We ran PBEsol on Rb3CoH6 (Fm-3m) and found that its volume is 14.9 Å³/atom.
When Zn2SSe (P-4m2, tetragonal) is calculated with LDA (VWN), the theoretical band gap is 1.43 eV.
We ran rev-vdW-DF2 on HfSnPt2S8 (P2/m, monoclinic) (lattice fixed to that of HfSnPt2Se8) and found that its hole mass (harmonic mean over directions) is 1.262 m_e.
We ran PBEsol on LaPtGa2 (Cmmm, orthorhombic) ((010)-plane biaxial strain: -4.5%, cell clamped out of plane) and found that its density of states within about 0.2 eV of the Fermi level is 0.552 states/eV per atom, its energy relative to the unstrained cell is 68.53 meV/atom and its mean in-plane stress, positive in tension is -12.74 GPa.
We ran PET-MAD-S 1.6 (machine-learned potential) on BaCaIr3Rh (R-3m, rhombohedral) and found that its bulk modulus is 134 GPa.
When Sc2HfZr3Zn6 (I4mm, tetragonal) (biaxial ε_∥ = +2%, (001) plane) is calculated with PBEsol, the volume is 17.9 Å³/atom.
When Ag2AlGaO4 (R-3m) is calculated with r²SCAN, the formation energy is -1.80 eV/atom.
We ran rVV10 on PdSe2 (P2_1/c, monoclinic) (biaxial ε_∥ = -1%, (010) plane) and found that its longest distance from Pd to its first shell of neighbours is 2.520 Å and its strain normal to the (010) plane is 0.476 %.
When YInRu2O7 (Imma) is calculated with HISS (remark: not the ground state), the volume is 11.4 Å³/atom.
We ran GW (G0W0 from r2SCAN) on In4Al2P5As (P3m1, trigonal) (lattice fixed to that of In4Ga2P5As) and found that its theoretical band gap is 1.56 eV.
We ran HSE06 on Li10SiP2Se12 (P4_2mc, tetragonal) (uniaxial strain ∥ [100]: -0.5%) and found that its electron effective mass is 0.46 m_e.
When Ba5AgZn4 (P4/mmm, tetragonal) is calculated with HSE06, the formation energy is -0.16 eV/atom.